DFT results

[DFT (r2SCAN)] Be2Pt6GdRb (P6/mmm): crystal density = 11.31 g/cm3, cohesive energy Ec = 5.32 eV per atom, Fermi-level density of states = 0.30 per eV per atom
[DFT (r2SCAN)] Ga2CuZr2Lu (Cmcm), without spin polarization: crystal density = 7.95 g/cm3, cohesive energy Ec = 4.69 eV per atom, Fermi-level density of states = 0.934 per eV per atom
[DFT (r2SCAN)] NaSbN2 (R-3m): crystal density = 5.75 g/cm3, decomposition energy (negative if stable) = 247 meV/atom, cohesive energy Ec = 3.29 eV per atom
[DFT-PBE] Ir2RbO6 (Fd-3m): crystal density = 7.14 g/cm3, cohesive energy Ec = 4.73 eV per atom, Fermi-level density of states = 0.81 per eV per atom
[DFT (r2SCAN)] Ni3Co2CaP3 (Cmcm), without spin polarization: crystal density = 6.17 g/cm3, cohesive energy Ec = 4.69 eV per atom, Fermi-level density of states = 0.36 per eV per atom
[r2SCAN+rVV10] SnF4 (I41/a): crystal density = 5.62 g/cm3, cohesive energy Ec = 4.07 eV per atom [measured: SnF4 (I4/mmm): cohesive energy = 3.69 eV per atom (heats of formation); SnF4 (tetragonal, I4/mmm): density = 4.78 g/cm³]
[r2SCAN+rVV10] K4CuHgO4 (Imma): crystal density = 3.51 g/cm3, cohesive energy Ec = 3.11 eV per atom, Fermi-level density of states = 0.149 per eV per atom
[r2SCAN+U] γ-Fe2SiO4 (Fd-3m): crystal density = 4.82 g/cm3 [measured: density = 4.848 g/cm³ (γ, spinel type, X-ray density)]